rutile SnO2, Cd substituting for Sn, charge -1, spin 1/2, about C2h symmetry, nucleus: Sn with 6 O at 2.01 to 2.08 Å, 3.63 Å from the atom with the most spin, mean of 4 alike / r2SCAN on HSE06 geometries (remark: the isotropic part lacks core polarization) / isotropic ¹¹⁹Sn hyperfine coupling constant A_iso 58.9 MHz / anisotropic ¹¹⁹Sn hyperfine coupling constant b (A∥ = a + 2b) -1.48 MHz